Calculated properties

ωB97X-D3(BJ) gives the gas-phase protolysis TaH3Cp2 + CH3C(O)OH → TaH2(CH3C(O)O)Cp2 + H2 a first reactant's reacting Ta–H bond length of 1.77 Å, a Mayer bond order in reactant 1 of the Ta–H bond involved in the reaction of 0.92, a Ta Hirshfeld charge (first reactant) of 0.25 e, a d(H–O) of the reacting bond in the second reactant of 0.97 Å and a MBO(H–O) for the reacting bond in the second reactant of 0.95.
HSE predicts that a substitutional magnesium impurity at the copper site in dicopper oxide (space group #224) (net spin moment: 1 μB for charge 0, 0 μB for charge -1, metastable defect configuration for charge -1) (remark: it has rearranged away from the named sites; one charge would lose its carrier to a band) has a configuration coordinate displacement ΔQ for the 0/-1 transition of 2.00 amu^½ Å and a largest shift in atomic position between the relaxed 0 and -1 charge states of 0.10 Å.
PBEsol ΔSCF on r2SCAN+rVV10 geometries gives a surface Ga atom (bonded to 3 As, and to O of the adsorbate; 0.6 Å below the adsorbate-free surface's top heavy atom) beside intact adsorbed acetic acid on bare In0.5Ga0.5As (110) substrate (surface coverage 0.69 nm⁻²) (remark: its lab check passed, but had no case like this; the alloy is an ordered stand-in; its calibration, in a metal, may not carry over) a Ga 2p3/2 BE (vs. E_vac of the adsorbate-free surface, one-point calibration to experiment) of 1121.76 eV.
r2SCAN on r2SCAN+rVV10 geometries predicts that a free-standing (101) film of 6 cation layers cut from tetragonal (P42/nmc) Hf0.5Zr0.5O2 (indexed on a 3.6 × 3.6 × 5.2 Å cell, Hf and Zr in alternate planes, bare, doped with 2 Sm for Hf and 1 O vacancy per 45 Å² cell, dopants in the outermost cation layer) (remark: not checked against measurements; the doped film is only metastable) has an E_sol, Sm from bixbyite Sm2O3, monoclinic HfO2 given off of -1.027 eV per Sm and a vacuum-level offset of the doped film minus that of the undoped film (dopant-side face relative to the opposite face) of -0.20 eV.
ωB97X-D3(BJ) gives the encounter complex in the gas-phase protolytic reaction of SiH2IOH with H2O yielding SiH2(OH)2 and HI (multiplicity: singlet) a ΔS with respect to the free reactants at 298 K and 1 bar of -125.0 J/(mol K) and a Hirshfeld charge of the first reactant fragment of -0.08 e.
GGA-PBEsol gives the band of the Si-O stretch of OH bonded to Si (mixed with the bend of OH bonded to Si; motion of the slab's own bonds; the higher in wavenumber of 2 such; 2 modes per cell) at the reacting site after the step O-SiMe3* + AlMe2(OiPr) → O-AlMe(OiPr)* + SiMe4 (earlier: SiMe3(NMe2) binds at O-H and loses NMe2 as HNMe2) on α-cristobalite SiO2(101) with 4.9 single silanols per nm² (1.6 nm² cell) (remark: not checked against measurements; the product may have lower forms; rough, from few k-points) a per-cell infrared absorption intensity summed over x and y in the surface plane of 130 km/mol.
rev-vdW-DF2 predicts that HI adsorbed on the Mo(110) surface with 2.3 preadsorbed Cp ligands per nm² (slab area 1.75 × 10⁻¹⁴ cm² per cell) has a net adsorbate charge (Bader partitioning of the electron density) of -0.29 e, an adsorption-induced work function change of 0.17 eV and a wavenumber of the stiffest harmonic adsorbate mode of 1116 cm-1.
PBEsol on HSE06 geometries predicts that antisite silicon on the hafnium sublattice adjacent to antisite silicon on the hafnium sublattice in hafnon (hafnium(IV) silicate) (charge -1, spin 1/2, about C1 symmetry, nucleus: O with 2 Si at 1.68 to 1.79 Å and 1 Hf at 2.27 Å, 1.79 Å from the atom with the most spin) (remark: this charge is never the stable one) has a ¹⁷O Fermi contact term of -30.7 MHz, a ¹⁷O dipolar hyperfine coupling T (A∥ = a_iso + 2T) of -8.26 MHz, a ¹⁷O quadrupolar coupling constant CQ of 4.35 MHz and a spin-up minus spin-down electron count in the atom's Voronoi cell of 0.051 electrons.
HSE gives the silicon self-interstitial in 3C-carborundum (space group #216) (3C polytype, charge +3, spin 1/2, about C3v symmetry, nucleus: Si with 4 C at 1.81 to 2.00 Å and 1 Si at 2.38 Å, 2.38 Å from the atom with the most spin, mean of 3 alike) (remark: the cell is far too small for this state; the isotropic part lacks core polarization) a ²⁹Si isotropic hf coupling (Axx + Ayy + Azz)/3 of -1.35 MHz and a ²⁹Si dipolar hyperfine coupling T (A∥ = a_iso + 2T) of -0.42 MHz.
HSE06-D3(BJ) on r2SCAN+rVV10 geometries gives one C atom on freestanding graphene with an SW defect (remark: r2SCAN+rVV10 missed the one such barrier measured; bonds of the sheet break open; only between two bound sites, not for getting free; leaving the opening costs more; changing places with one of the sheet's atoms may be far easier; partly strain, at r2SCAN+rVV10's lattice constant) a through-sheet barrier measured from the most strongly bound site of 3.43 eV.
B2GP-PLYP-D3(BJ)//ωB97X-D3(BJ) predicts that the gas-phase ion-pair formation e⁻ + S(NEtMe)2 → S(NEtMe)⁻ + NEtMe⁺ (rearranged) + e⁻ (remark: not checked against measurements) has a reaction threshold energy from thermochemistry at 0 K of 5.98 eV.
r²SCAN predicts that hydrogen interstitial defect in amorphous In-Si-Zn oxide of metal composition In:Si:Zn = 3:1:2 (averaged over sites) (remark: a learned potential made the glass; not checked against measurements; the RPA puts such levels lower in energy) has a level depth EC − ε(+1/-1) with charge -1 limited to the hydride form of -0.95 eV.
GGA-PBEsol predicts that tetragonal (P42/nmc) ZrO2 with Y on 12.5% of the cation sites, Si on 6.25% of the cation sites and compensating vacancies on 3.12% of the O sites (stress-free, one quasi-random Zr26Y4Si2O62 cell) (remark: not checked against measurements; the tetragonal cell is distorted, and is tetragonal only on average) has an orientationally averaged ε∞ of 5.22.
r²SCAN gives titanium monoaluminide (space group #123) (CuAu-type (L1_0), uniaxial strain along the (110) plane normal, no lateral relaxation) a lowest phonon frequency at 6% tensile strain (small-supercell wavevectors, translational modes excluded, negative if imaginary) of 2.59 THz and a lowest phonon frequency at 9% tensile strain (small-supercell wavevectors, translational modes excluded, negative if imaginary) of 0.19 THz.
r2SCAN+rVV10 predicts that the etch step (*Ge)2(*GeH)Ge(OH) + HF(g) + H2O(g) → (*Ge)(*GeH)GeF(OH) + *GeH + H2O(g) (HF breaking the Ge-Ge back bond, with H2O as the proton's relay) on (2×1)-reconstructed Ge(100) surface with one OH/H pair on every dimer and all OH on the same side of the row (at the Ge initially bonded to O at 1.80 Å and to Ge at 2.44, 2.45 and 2.52 Å, breaking its 2.44 Å bond, 1.28 nm² cell) (remark: not checked against measurements) has a coadsorption energy E_coads of both reactant molecules (negative = bound) of -1.62 eV, a net energy change from isolated reactants to isolated products of -0.13 eV, a ΔE_rxn (separated reactants → separated products, best site found) of -0.19 eV, a final-state energy relative to the separated reactants (products still adsorbed) of -0.74 eV and an E_des of the gaseous product of 0.61 eV.
RPBE//r2SCAN+rVV10 gives the reaction B-N-H* + Ti(NMe2)4 → B-N-Ti(NMe2)3* + HNMe2 (next cycle's ligand exchange; following N-H* + BCl3 → N-BCl2* + HCl and then N-BCl2* + NH3 → N-BCl(NH2)* + HCl and then N-BCl(NH2)* + NH3 → N-B(NH2)2* + HCl; the grafted B is bonded to one NH of the surface) on (0001) surface of β-Si3N4 covered with NH2 (6.0 nm⁻²) and NH (6.0 nm⁻²) (simulation box cross-sectional area: 1.50 nm2) (remark: not checked against measurements) a pre-reaction adsorption energy (negative = energetically favorable) of 0.43 eV, a net energy change from isolated reactants to isolated products of 0.28 eV, an energy change on going from infinitely separated reactants to surface-bound products, before any desorb of 0.54 eV and an energy required to desorb the gaseous product of -0.26 eV.
r2SCAN+rVV10 on rescaled r2SCAN geometries predicts that I at a vacancy trap on the Ti sublattice of TiAlN2 (space group #141) (I next to 6 N and 3 Ti, one Al atom moved from its own site to a site of Ti, including the vacancy's formation, I taken from HI with release of H2, removed Ti referred to the pure element) (remark: not checked against measurements) has a solution energy without ZPE correction of 12.54 eV and an energy of dissolution (r2SCAN ZPVE included) of 12.57 eV.
optB88-vdW on rev-vdW-DF2 geometries predicts that an ordered monolayer of the phosphonic acid C8H19O3P (R-PO(OH)2 → RPO3* + H2, R = octyl) on uncoated NiAl(110) substrate (remark: this kind of calculation missed its lab check; at one density or more, the molecules pull a cation off the surface, and may etch it) has a packing density with the lower energy per molecule (3.46 vs. 4.33) of 3.46 molecules/nm².
r²SCAN predicts that copper grain boundary diffusion in fcc iridium at the Σ9 (221)[1-10] symmetric tilt GB (remark: this method missed its lab check) has an energy penalty for substitutional occupancy by Cu relative to its most stable state there of 0.00 eV, an energy of the Cu_Ir–V_Ir pair relative to the most stable Cu state there of 1.30 eV and an energy penalty for Cu as an interstitial or interstitialcy relative to its most stable state there of 1.21 eV.
rev-vdW-DF2 predicts that the band of the umbrella of CH3 bonded to Al (one mode per cell) at the reacting site after the step SiMe3* → SiMe2* + Me* (earlier: SiMe3(NMe2) dissociates at its bond to NMe2) on bare Al(111) (1.1 nm² cell) (remark: not checked against measurements; the product may have lower forms) has a surface-normal component of the infrared intensity per cell of 2.4 km/mol.
ωB97M-V//ωB97X-D3(BJ) gives the gas-phase abstraction Cu(P(CH3)3)Cp + CH3 → Cu(P(CH2)(CH3)2)Cp + CH4 (remark: this method missed its lab check on activation energies) a 298 K activation enthalpy for the doublet channel measured from the separated-reactant asymptote of 49.1 kJ/mol.
HSE06 ΔSCF on r2SCAN+rVV10 geometries predicts that a C atom (bonded to 3 H and N; one of 8 alike) of intact adsorbed Ti(NMe2)4 on bare GaAs (110) substrate (surface coverage 0.74 nm⁻²) (remark: not checked against measurements) has a ΔBE(C 1s) referenced to C with 3 H neighbors and one N neighbor in gaseous Ti(NMe2)4, 8-atom average of 0.35 eV.
r²SCAN predicts that Ru (space group Fm-3m) (under a constant hydrostatic pressure of 8 GPa, in tension along [100], other stresses relaxed, stress and strain counted from the hydrostatic state) has a lowest phonon frequency at 7.5% tensile strain (small-supercell wavevectors, translational modes excluded, negative if imaginary) of 0.44 THz.
BEEF-vdW on rev-vdW-DF2 geometries gives an ordered monolayer of the sulfonic acid C4H10O3S (R-SO3H → RSO3* + H*, R = butyl, H* on a surface anion) on uncoated RuO2(110) substrate (remark: not checked against measurements; r2SCAN+rVV10's magnetism here may be an artefact; a small difference, which magnifies errors; at one density or more, not every molecule is bonded to the surface; at one density or more, without spin, though the layer may be magnetic) a differential reaction energy per molecule from 3.40 to 5.10 molecules/nm² (negative = favorable) of -0.2 eV.